Calculated properties

At the r²SCAN ΔSCF level, an O atom (neighbours Ga at 1.88 Å (which has 5 O), Zn at 1.96 Å (4 O), Zn at 2.02 Å (4 O), In at 2.23 Å (6 O)) in melt-quenched amorphous InGaZnO₄ (quench rate 3 K/ps) (quenched structure 1, no defects) (remark: not checked against measurements; a learned potential made the glass) shows an O 1s chemical shift in binding energy, referenced to the average of all O sites in the defect-free film of 0.47 eV.